DFT results

formula; symmetry; case; theory; remark; substitution energy [eV]
NbSe2; P63/mmc, #194; ruthenium-for-niobium substitution (site 2 of 2), 1 out of 16; rVV10; -; 0.95
Hf2ZrNbS8; P3m1, #156; arsenic-for-sulfur substitution (site 1 of 8), 1 out of 24; HSE06+D3(BJ); -; 3.07
TiSn3S7Te; P3m1, #156; chlorine-for-sulfur substitution (site 2 of 7), 1 out of 21; HSE06+D3(BJ); -; 0.25
HfAuAg; P4/nmm, #129; gallium-for-gold substitution, 1 out of 8; HSE06 hybrid DFT; -; 0.51
Rb2SrCdAs2; P-4m2; In substituting for Cd, 1 in 4; GGA-PBEsol; -; 0.29
MgSn4Se5; C2/m, #12; arsenic-for-selenium substitution (site 2 of 3), 1 out of 15; HSE06 hybrid DFT; doubtful: the cells may differ in a second way, such as a distortion that only some of them made, so their differences needn't come from the stated change; 1.02
Ga3AlP2Sb2; C2, #5; germanium-for-phosphorus substitution, 1 out of 8; r²SCAN+D3(BJ)+SOC; doubtful: it includes the strain energy of another functional's geometry; 1.47
CV2; P-3m1; F substituting for C, 1 in 9; r²SCAN+SOC; -; -0.20
AgBC4N4; P-43m, #215; arsenic-for-nitrogen substitution, 1 out of 16; vdW-DF-cx; doubtful: it includes the strain energy of another functional's geometry; 2.42
Y6MoO12; R-3, #148; hafnium-for-yttrium substitution, 1 out of 12; DFT-LDA; doubtful: it includes the strain energy of another functional's geometry; -0.05
CrPd3Au2; C2/m; W substituting for Cr, 1 in 6; MACE-MPA-0 (machine-learned potential); not the ground state; -0.06
Nb3B4; C2/m, #12; zirconium-for-niobium substitution (7-fold site), 1 out of 15; SG4; doubtful: it includes the strain energy of another functional's geometry; 0.05
C; Fd-3m, #227; selenium on a lattice site, 1 out of 54; MACE-MPA-0 (machine-learned potential); -; 9.47
PtAuAgZn; P4mm, #99; nickel-for-platinum substitution, 1 out of 8; DFT-LDA; doubtful: it includes the strain energy of another functional's geometry; 0.63
AgGa2Se4; P-42m, #111; cadmium-for-silver substitution, 1 out of 4; GGA-PBEsol; -; -1.15
Fe4OF7; Imm2; Ru substituting for Fe (site 1 of 3), 1 in 12; GGA-PBEsol; -; 2.71
A15 Ta3Au; -; ruthenium-for-gold substitution, 1 out of 8; PET-MAD-S 1.6 (machine-learned potential); -; -0.74
Y3Se2; P-3m1; Te substituting for Se, 1 in 14; r2SCAN meta-GGA; -; 1.22
Mg5Al9; R-3m, #166; zinc-for-aluminum substitution (site 1 of 3), 1 out of 36; DFT-LDA; doubtful: it includes the strain energy of another functional's geometry; -0.18
Be2Zn3SSe4; I-4m2, #119; tellurium-for-sulfur substitution, 1 out of 5; SevenNet-0 (machine-learned potential); -; 0.95
InAlBP3; Pmn21, #31; tin-for-indium substitution, 1 out of 4; MACE-MPA-0+D3(BJ) (machine-learned potential); -; 0.06
CaAl2O4; P21/m, #11; hafnium-for-aluminum substitution (site 2 of 2), 1 out of 8; vdW-DF2; doubtful: it includes the strain energy of another functional's geometry; 2.66
MgTi3C; Pm-3m, #221; indium-for-magnesium substitution, 1 out of 8; SG4; doubtful: it includes the strain energy of another functional's geometry; -1.47
Ca8As5Se; I-4, #82; silicon-for-arsenic substitution (site 1 of 2), 1 out of 10; DFT-LDA; doubtful: it includes the strain energy of another functional's geometry; 2.43